Computed values

## Pt$_2$Pd$_3$Cu [P4/mmm]
DFT (PBEsol) results
volume: 14.2 Å³ per atom

## Pd2Au5Zn [Pbam]
PET-OMat-S (machine-learned potential) results
shear modulus (Hill average): 28.21 GPa
Young's modulus (Hill average): 79.24 GPa
Poisson's ratio (Hill average): 0.404

## CaGe$_2$P$_2$ [R-3m]
DFT (LDA) results
formation energy: -0.50 eV per atom

## Mg$_2$Pd$_3$Sn [P-3m1], (10-10) surface plane, 3.9 Å film
DFT (r2SCAN) results
mean distance to the nearest neighbour: 2.589 Å
distance between the film's outermost nuclei: 2.752 Å
shortest distance between two atoms: 2.522 Å